Computed values

According to r2SCAN+D3(BJ), VNICl₃ (#2) has a mean atomic volume of 26.0 Å^3/atom.